DFT results

Q: What does r²SCAN give for a Si dangling bond (backed by two Si and one O) with added SH near the interface of La-doped HfO2/SiO2 on Si(001) (0.4 Å from the bottom SiO$_{2}$/Si(001) interface (interface 4), on the Si side) (remark: one site in one model; shallow levels aren't counted; a lower structure may be missing; its depth differs with its charge)?
A: The defect charge stable across the Si bandgap is 0.00 e.

Q: What does TASK give for B substituting for Si, plus added H, near the SiO$_{2}$/Si(001) interface in structural model 2 (at a depth of 0.6 Å in amorphous SiO$_{2}$ from interface 1) (remark: one site in one model; shallow levels aren't counted)?
A: The defect charge stable across the Si bandgap is 0.00 e.

Q: What does HISS give for interstitial O near the interface of Si4O5N2 on Si(001) (2.3 Å into the Si from interface 1, bonded to 2 Si at charge 0) (remark: one site in one model; shallow levels aren't counted)?
A: The defect charge stable across the Si bandgap is 0.00 e.

Q: What does TASK give for an O vacancy near the interface of Hf$_{0.5}$Zr$_{0.5}$O$_{2}$/SiO$_{2}$ on Si(001) (1.6 Å into the amorphous SiO2 from interface 2, the first interface of SiO2 with Hf0.5Zr0.5O2, at a site bonded to 2 Si) (remark: one site in one model; shallow levels aren't counted)?
A: The defect charge stable across the Si bandgap is 0.00 e.